Computed values

According to HSE06-D3(BJ)//r2SCAN+rVV10, a neutral O atom on As's site in bare GaAs(110) surface (1.35 nm² cell) (remark: r2SCAN+rVV10 missed its lab check; includes a rearrangement of the surface) has a total-energy difference E_surface layer − E_6th layer of -1.37 eV, an E(layer 3) − E(layer 6) of -0.02 eV and an E_seg, 6th → 4th layer (negative if favorable) of -0.12 eV. At the r2SCAN+rVV10 level, a neutral Zn atom on Ga's site in bare GaP(110) surface (1.25 nm² cell) (remark: this method missed its lab check) shows a total-energy difference E_surface layer − E_6th layer of -0.27 eV, an E_seg(6→2), negative = favourable of -0.03 eV, an E(layer 3) − E(layer 6) of -0.06 eV and an E_seg, 6th → 4th layer (negative if favorable) of -0.02 eV. At the HSE06-D3(BJ)//r2SCAN+rVV10 level, a neutral Al atom on In's site in bare InP(110) surface (1.47 nm² cell) (remark: r2SCAN+rVV10 missed its lab check) shows a total-energy difference E_surface layer − E_6th layer of 0.28 eV, an E_seg(6→2), negative = favourable of -0.06 eV, an E(layer 3) − E(layer 6) of -0.01 eV and an E_seg, 6th → 4th layer (negative if favorable) of -0.01 eV. At the r2SCAN+rVV10 level, a neutral Bi atom on P's site in bare GaP(110) surface (1.25 nm² cell) (remark: this method missed its lab check) shows a total-energy difference E_surface layer − E_6th layer of -1.36 eV, an E_seg(6→2), negative = favourable of -0.22 eV, an E(layer 3) − E(layer 6) of -0.18 eV and an E_seg, 6th → 4th layer (negative if favorable) of -0.05 eV. According to RPBE//r2SCAN+rVV10, a neutral Ga atom on Al's site in bare AlAs(110) surface (1.36 nm² cell) (remark: r2SCAN+rVV10 missed its lab check) has a total-energy difference E_surface layer − E_6th layer of -0.25 eV, an E_seg(6→2), negative = favourable of 0.02 eV, an E(layer 3) − E(layer 6) of -0.01 eV and an E_seg, 6th → 4th layer (negative if favorable) of 0.00 eV. At the HSE06-D3(BJ)//r2SCAN+rVV10 level, a neutral P atom on N's site in bare AlN(10-10) surface (1.23 nm² cell) (remark: r2SCAN+rVV10 missed its lab check) shows a total-energy difference E_surface layer − E_6th layer of -2.92 eV, an E_seg(6→2), negative = favourable of -0.84 eV, an E(layer 3) − E(layer 6) of -0.43 eV and an E_seg, 6th → 4th layer (negative if favorable) of -0.07 eV. According to rev-vdW-DF2//r2SCAN+rVV10, a neutral Te atom on Ge's site in Cl-covered Ge(110) (1.36 nm² cell) (remark: r2SCAN+rVV10 missed its lab check; includes the strain of a crowded layer) has a total-energy difference E_surface layer − E_6th layer of -1.60 eV, an E(layer 3) − E(layer 6) of -0.76 eV, an E_seg, 6th → 4th layer (negative if favorable) of -0.26 eV and an E_seg, layer 6 → top layer, with loss of that site's Cl as ½ Cl2 (negative for favourable segregation) of -0.62 eV. At the ωB97M-V//r2SCAN+rVV10 level, a neutral N atom on As's site in bare InAs(110) surface (1.57 nm² cell) (remark: r2SCAN+rVV10 missed its lab check) shows a total-energy difference E_surface layer − E_6th layer of 0.04 eV, an E_seg(6→2), negative = favourable of -0.24 eV, an E(layer 3) − E(layer 6) of 0.11 eV and an E_seg, 6th → 4th layer (negative if favorable) of -0.03 eV. At the rev-vdW-DF2//r2SCAN+rVV10 level, a neutral Si atom on Ga's site in bare GaP(110) surface (1.25 nm² cell) (remark: r2SCAN+rVV10 missed its lab check) shows a total-energy difference E_surface layer − E_6th layer of -0.60 eV, an E_seg(6→2), negative = favourable of -0.48 eV, an E(layer 3) − E(layer 6) of -0.34 eV and an E_seg, 6th → 4th layer (negative if favorable) of -0.22 eV.